Zn<sub>10</sub>PtPd (C2/m); BEEF-vdW; E<sub>form</sub>: -0.21 eV per atom
AlZn<sub>2</sub> (P-3m1); hybrid DFT (HSE06) (remark: doubtful: it includes the strain energy of another functional's geometry); E<sub>form</sub>: 0.04 eV per atom
LiPbSeI (R3m); DFT (PBEsol); calculated direct band gap: 1.763 eV
Au<sub>2</sub>IrAg<sub>3</sub> (P4/mmm); PET-OMAD-S (machine-learned potential); E<sub>form</sub>: 0.17 eV per atom
NbRb<sub>2</sub>CsSe<sub>3</sub>Te (Cm); hybrid DFT (HSE06) (remark: without LO-TO splitting); maximum zone-center phonon frequency (no LO-TO splitting): 324 cm^-1
CsSnH (P21/m); HISS+SOC; calculated direct band gap: 1.259 eV; hole effective mass (harmonic mean over directions): 1.172 m_0
Pt<sub>2</sub>ZrMgSr (I-4m2); MACE-MPA-0 (machine-learned potential); E<sub>form</sub>: -0.81 eV per atom
MgPb<sub>3</sub>S<sub>2</sub>Se<sub>2</sub> (R3m); DFT (PBEsol); mass per unit volume: 7.209 g/cm³; ⟨d<sub>NN</sub>⟩: 2.878 Å; a: 4.116 Å; length of lattice vector c: 40.88 Å; average Mg-site bond length (6 nearest neighbors): 2.754 Å
Al<sub>5</sub>InP<sub>4</sub>As<sub>2</sub> (P3m1); DFT (LDA); hole effective mass (harmonic mean over directions): 0.284 m_0
Pt<sub>6</sub>CoFe<sub>2</sub>Hf<sub>3</sub> (C2/m); DFT (r2SCAN); DOS within ~0.4 eV of E<sub>F</sub>: 0.495 states/eV per atom; spin polarization P close to the Fermi level: -57.29 %; maximum local spin moment: 2.658 μ_B; enthalpy of mixing ΔH<sub>mix</sub> from the P4/mmm end members HfCoPt<sub>2</sub> and HfFePt<sub>2</sub>: 8.964 meV atom⁻¹
SnNi<sub>2</sub>La (R-3m); DFT (r2SCAN); mass per unit volume: 7.710 g/cm³; ⟨d<sub>NN</sub>⟩: 2.634 Å; a: 4.393 Å; length of lattice vector c: 14.49 Å; average Sn-site bond length (6 nearest neighbors): 2.569 Å
InPd<sub>2</sub>Au (P4/mmm); DFT (PBEsol); average volume per atom: 16.2 Å³/atom
Zn<sub>5</sub>CdTe<sub>6</sub> (R3m); hybrid DFT (HSE06) (remark: doubtful: it includes the strain energy of another functional's geometry); E<sub>form</sub>: -0.60 eV per atom
BiYNa<sub>2</sub>Te<sub>4</sub> (P2/m); hybrid DFT (HSE06); frequency of the highest optical mode at Γ in the computed cell: 175.2 cm^-1
MgIn2SnO6 (P-3m1); rVV10; bulk modulus: 105 GPa
SiH<sub>3</sub>Cl (Pmn2<sub>1</sub>); HSE12s; calculated bandgap energy: 6.70 eV
MoNi (Pmma); DFT (PBEsol) (remark: without LO-TO splitting); maximum zone-center phonon frequency (no LO-TO splitting): 258 cm^-1
Au<sub>3</sub>Pd (Imm2); DFT (PBEsol); average volume per atom: 16.4 Å³/atom
In<sub>2</sub>ZnLaMg (I4mm); hybrid DFT (HSE06) (remark: without LO-TO splitting); maximum zone-center phonon frequency (no LO-TO splitting): 309 cm^-1
ordered Sc<sub>0.4</sub>In<sub>0.4</sub>Al<sub>0.2</sub>N (C2/m); DFT (r2SCAN); calculated bandgap energy: 1.96 eV
TaP (I4<sub>1</sub>md), +0.8% biaxial strain in the (001) plane; MACE-MPA-0 (machine-learned potential); E(ε) − E(0): 2.411 meV atom⁻¹; mean in-plane normal stress in the tension-positive convention: 3.123 GPa
AgPt<sub>3</sub>Ca<sub>2</sub> (R-3m), on the lattice of Ca2Pt3Cu; hybrid DFT (HSE06); DOS within ~0.2 eV of E<sub>F</sub>: 0.421 states/eV per atom
Ti<sub>2</sub>PbMgO<sub>6</sub> (Pmm2); hybrid DFT (HSE06); E<sub>form</sub>: -2.67 eV per atom
ZnNiIrMo (I-4m2); DFT (LDA); average volume per atom: 12.9 Å³/atom
CaPtN (P42/mmc), +4.5% biaxial strain in the (110) plane; PET-MAD-S 1.6 (machine-learned potential); lowest optical phonon frequency at Γ (imaginary shown as negative): 45.80 cm^-1
In<sub>3</sub>ZnBa<sub>2</sub> (Cm); DFT (r2SCAN); DOS within ~0.2 eV of E<sub>F</sub>: 0.454 states/eV per atom; Drude plasma energy ħω_p averaged over directions: 2.897 eV; directionally averaged resistivity–mean free path product: 30.39 10⁻¹⁶ Ω m²
PtSrAs (I4<sub>1</sub>md); DFT (r2SCAN); DOS within ~0.2 eV of E<sub>F</sub>: 0.373 states/eV per atom; Drude plasma energy ħω_p averaged over directions: 3.650 eV; ħω_p,ab: 3.834 eV; ħω_p,c: 3.252 eV; directionally averaged resistivity–mean free path product: 21.32 10⁻¹⁶ Ω m²; ρλ perpendicular to the c-axis: 18.76 10⁻¹⁶ Ω m²
ordered Ba<sub>0.5</sub>Sr<sub>0.5</sub>O<sub>2</sub> (Cmmm), -1% biaxial strain in the (100) plane; DFT (r2SCAN); a: 5.250 Å; unit-cell edge length b: 6.695 Å; length of lattice vector c: 5.169 Å; mass per unit volume: 5.281 g/cm³; ⟨d<sub>NN</sub>⟩: 1.857 Å; shortest Sr–neighbor distance in the first coordination shell: 2.603 Å
PtW (Pmma); DFT (LDA); bulk modulus: 341 GPa
ScLuLa<sub>6</sub>O<sub>2</sub> (Fm-3m), +0.5% biaxial strain in the (001) plane; HISS+SOC; DOS within ~0.2 eV of E<sub>F</sub>: 0.656 states/eV per atom; E(ε) − E(0): 0.390 meV atom⁻¹; mean in-plane normal stress in the tension-positive convention: 0.457 GPa
VZr<sub>2</sub>HfN<sub>4</sub> (I4/mmm); DFT (PBEsol) (remark: not the ground state); E<sub>form</sub>: -1.66 eV per atom
La<sub>2</sub>P (I4<sub>1</sub>/amd); hybrid DFT (HSE06) (remark: without LO-TO splitting); maximum zone-center phonon frequency (no LO-TO splitting): 270 cm^-1